Within r²SCAN, a Zn atom (bonded to 4 O; 3.14 Å from the defect) at an O vacancy (charge +2; the missing O was bonded to 1 In, 1 Ga and 2 Zn; nearest metals Zn at 1.7 Å, Zn at 2.1 Å, Ga at 2.3 Å, In at 2.7 Å and Zn at 3.1 Å) in amorphous In-Ga-Zn-O (In:Ga:Zn = 1:1:4) (remark: such values missed their lab check; a learned potential made the glass) is found to have a ⁶⁷Zn quadrupole coupling C_Q (eQV_zz/h) of -20.1 MHz and a quadrupolar asymmetry parameter η_Q of 0.63.
Within r²SCAN, a Zn atom (neighbours O at 1.89, 2.06, 2.07, 2.07 and 2.31 Å; nearest metal In at 2.98 Å; 3.09 Å from the defect) at interstitial H (charge +1; as a hydroxyl; nearest metals Zn at 2.3 Å, In at 2.5 Å, Zn at 2.6 Å, Ga at 2.6 Å and Zn at 2.8 Å) in InGaZnO4 in the amorphous phase (remark: such values missed their lab check; a learned potential made the glass) is found to have a ⁶⁷Zn quadrupole coupling C_Q (eQV_zz/h) of -16.9 MHz and a quadrupolar asymmetry parameter η_Q of 0.34.